Q: What does harmonic transition-state theory on optB88-vdW//rev-vdW-DF2 give for AlH(CH3)Br* → Al(CH3)Br* + H* on the Al-terminated Al3Ti(110) surface (remark: the same calculation in rev-vdW-DF2 missed its lab check on barriers)?
A: The log10(kf/s⁻¹) at 200 °C is 11.2, the log10(kf/s⁻¹) at 300 °C is 11.6, the log10(kf/s⁻¹) at 400 °C is 11.8, the log10 kb (s⁻¹ per site, unit coverages) at 300 °C is 11.7 and the reactive sticking coefficient at 300 °C (log10) is 0.0.

Task: estimate the harmonic transition-state theory on r2SCAN+rVV10//rev-vdW-DF2 result for the reaction step from MoCl4* and AlH2* to AlH2Cl* and MoCl3* on the Mo(110) facet (remark: the same calculation in rev-vdW-DF2 missed its lab check on barriers; only an estimate, as no saddle converged).
Answer: log10 k_fwd (s⁻¹ per site, unit coverages) at 200 °C 3.4, log10 k_fwd (s⁻¹ per site, unit coverages) at 300 °C 4.8, log10 k_fwd (s⁻¹ per site, unit coverages) at 400 °C 5.8 and log10 kb (s⁻¹ per site, unit coverages) at 300 °C 8.9